Computed values

Q: What does r2SCAN molecular dynamics give for the recoil ejection of F from the surface of F/Mo(100) at a coverage of 20.2 atoms/nm² (outermost F atom with 1 F-Mo bond to the surface, 6.081 eV recoil along the outward surface normal, 0.79 nm² cell, 0 K, single trajectory)?
A: The normal translational energy E_n of F at time 7.1 fs is 4.85 eV, the normal translational energy E_n of F at time 15.41 fs is 3.16 eV, the normal translational energy E_n of F at time 25.5 fs is 2.05 eV, the normal translational energy E_n of F at time 37.41 fs is 1.42 eV and the normal translational energy E_n of F at time 50.8 fs is 1.14 eV.

Q: What does DFT (r2SCAN) give for Mg on Si's site in 4H-SiC (P63mc) (4H polytype, charge -1, nearly C3v symmetry, local vibrational mode: the 4th highest of 4, mostly of atoms other than the defect's Mg, in a phonon gap) (remark: its lab check passed, but had no case like this)?
A: The ²⁴Mg → ²⁶Mg isotope shift of the harmonic frequency (defect Mg atom substituted) is -0.7 1/cm.

Q: What does HISS give for interstitial H near the interface of HfO2 on In-terminated InP(001) (1.3 Å into the InP from interface 2, the lower cation-terminated (001) face of InP against HfO2, bonded to 1 O at charge +1, bonded to 1 Hf + 1 In at charge -1, Fermi level at the VBM of InP, against H2 molecules) (remark: one site in one model; its depth differs with its charge; not checked against measurements)?
A: The defect formation energy E_f for q = +1 is -1.73 eV and the defect formation energy E_f for q = -1 is 2.67 eV.

Q: What does rev-vdW-DF2 give for Ta* on Si-terminated TaSi2(10-12) with Cl preadsorbed at a coverage of 5.2 nm⁻² (slab area 1.53 × 10⁻¹⁴ cm² per cell) (remark: the surface itself rearranges)?
A: The nearest surface Si distance from adsorbate Ta is 2.54 angstrom and the shortest Ta(adsorbate)–Ta(surface) bond length is 2.56 angstrom.

Q: What does HSE06 on r2SCAN+rVV10 geometries give for zinc-blende-type AlN alloyed with Ca and Ge at cation fractions of 16.7% and 16.7%, respectively (cell and ions relaxed to zero stress, single Al32Ca8Ge8N48 SQS cell) (remark: not checked against measurements)?
A: The valence band edge relative to the wurtzite VBM, with levels aligned at the anions is -0.14 eV and the ΔCBM vs. wurtzite, anion alignment is 0.03 eV.

Q: What does PBE0-D3(BJ) on r2SCAN+rVV10 geometries give for one CO2 molecule in borosilicate glass with four B to 15 Si (modelled as Si30B8O72) (remark: not checked against measurements; the glass is a bond-switching model; in some cells a lower site may be missing)?
A: The energy of solution at the energetically preferred site (w.r.t. the free gas, negative means bound, median of 5 model cells) is -0.41 eV.

Q: What does B3LYP-D4/C-PCM give for the aqueous cleavage of the Si-O bond of SiF-O at a bridgehead of the cage Si(OSiH2O)3SiH (a cluster model of SiO2) by HF2⁻ (3 further explicit waters, etchant at 1 mol/L, associative path) (remark: this method missed its lab check)?
A: The Gibbs free energy increase at 25 °C between the two points that define the ωB97M-V barrier is 53.8 kJ/mol.

Q: What does DFT (r2SCAN) give for an O atom (bonded to 1 In and 3 Zn; 3.02 Å from the defect) at two interstitial H from a split H2 (charge 0; as one H on metal and a hydroxyl; the metals nearest to either H are Zn at 1.7 Å, Zn at 1.8 Å, In at 2.7 Å, Zn at 2.7 Å and Zn at 2.7 Å) in a-InGaZnO (In:Ga:Zn = 5:1:6) (remark: such values missed their lab check; a learned potential made the glass)?
A: The NQCC C_Q for ¹⁷O is 1.37 MHz and the EFG asymmetry parameter η is 0.61.

Q: What does LAK on r2SCAN geometries give for GaSb (F-43m) with Si on 3.12% of the Ga sites (5.5×10²⁰ cm⁻³) (periodic array of neutral dopants, at the undoped r2SCAN+rVV10 lattice, no spin-orbit coupling) (remark: the same calculation in HSE06 missed its lab check; the sampled k-points may miss some valleys)?
A: The upward shift of the absorption onset energy (pristine host, same electron density, uniform neutralising background) is 0.494 eV, the conductivity effective mass of the undoped host with an equal electron concentration in jellium is 0.178 mₑ and the Drude plasma frequency of the pristine host with the same electron concentration and a uniform compensating background is 2.06 eV.

Task: estimate the HSE06 on r2SCAN geometries result for an In atom (bonded to 6 O; 2.65 Å from the defect) at interstitial H (charge +1; as a hydroxyl; nearest metals Ga at 2.4 Å, Ga at 2.6 Å, Ga at 2.6 Å, In at 2.6 Å and In at 2.9 Å) in amorphous In-Ga-Zn oxide (In:Ga:Zn = 3:2:1) (remark: such values missed their lab check, which had only other elements; a learned potential made the glass).
Answer: ¹¹⁵In quadrupole coupling C_Q (eQV_zz/h) 213 MHz

Task: estimate the DFT (PBEsol) result for the step along [-12-10] (that of faces tilted towards (0001)) on the (10-11) surface of Co (P63/mmc) (unreconstructed, terrace ending in a close pair of planes, one layer high, from the vicinal (30-34) surface with terraces 14.5 Å wide, second lowest-energy edge termination in PBEsol, whose least coordinated atom is Co with 7 neighbours, mean over the Co atoms with 8 neighbours within 2.92 Å).
Answer: displacement Δz from the ideal bulk site along the outward normal of the vicinal surface -0.04 angstrom, mean signed deviation of bond lengths from their bulk values -0.8 %, centre of the occupied d band (ε_d − E_F) -2.00 eV and local magnetic moment 1.77 μB

Task: estimate the r2SCAN on r2SCAN+rVV10 geometries result for a free-standing (100) film of 6 cation layers cut from polar orthorhombic (Pca21) Hf0.5Zr0.5O2 (polar axis c, Hf and Zr in alternate planes, 1×2 cell, bare, doped with 2 Sm for Hf and 1 O vacancy per 51 Å² cell, dopants in the second cation layer at the face with the lower vacuum level before doping) (remark: not checked against measurements).
Answer: Sm incorporation energy from bixbyite Sm2O3 with monoclinic HfO2 formed 0.671 eV per Sm and doping-induced change in the work function difference between faces (initially higher vacuum-level face minus initially lower) 0.53 eV

Task: estimate the r2SCAN+rVV10//rev-vdW-DF2 result for the elementary step AlH(CH3)2* → AlH(CH3)* + CH3* over the Al termination of RuAl(100) in the presence of preadsorbed fluorine (13.0 atoms/nm²) (slab area 1.07 × 10⁻¹⁴ cm² per cell) (remark: the same calculation in rev-vdW-DF2 missed its lab check on clean surfaces' barriers; a bond is so stretched that an adsorbate may be little more than its pieces; the layer rearranges into a higher form than its reference, and a lower one may exist; the surface itself rearranges; the barrier may be too high, as the path starts above the reactants' lowest state; the saddle has no imaginary mode on a rigid slab; the saddle is mainly another motion than the bond's breaking).
Answer: reverse activation energy relative to the separately adsorbed products 3.31 eV

Task: estimate the PBEsol on HSE06 geometries result for a F–B defect pair (F_i–B_Si) in zincblende SiGe (an ordered alloy, charge -1, spin 1/2, about C3v symmetry, nucleus: Si with 4 Ge at 2.40 to 2.41 Å, 3.83 Å from the atom with the most spin, mean of 3 alike) (remark: this charge is never the stable one; probably depends on the cell's size; rough, as it's sensitive to the k-mesh; the isotropic part lacks core polarization).
Answer: A_iso(²⁹Si) -9.35 MHz and anisotropic ²⁹Si hyperfine constant b (A∥ = a + 2b) 0.10 MHz

Task: estimate the DFT (r2SCAN) result for an In atom (bonded to 5 O and 1 H; to 6 O without the defect; 2.31 Å from the defect) at an O vacancy holding one H (charge +1; as H on metal; the missing O was bonded to 3 In and 1 Zn; nearest metals In at 2.0 Å, Zn at 2.3 Å, In at 2.4 Å, In at 2.5 Å and Zn at 2.8 Å) in a-InGaZnO (In:Ga:Zn = 2:1:3) (remark: such values missed their lab check, which had only other elements; a learned potential made the glass).
Answer: ¹¹⁵In quadrupole coupling C_Q (eQV_zz/h) 176 MHz and EFG asymmetry parameter η 0.59

Q: What does r2SCAN+rVV10 give for the reaction Ge2H6(g) → GeH3* + GeH3* (dissociative adsorption; GeH3 goes to the B atom and GeH3 to the Ge atom) at the two atoms of one dimer (bare Ge and bare B) on otherwise H-terminated Ge(001)-(2×1) (slab model with a 2.56 nm² lateral cell) (remark: not checked against measurements; other bonds change too; the product isn't quite the equation's)?
A: The ΔE_rxn from the separated reactants to the product is -0.76 eV.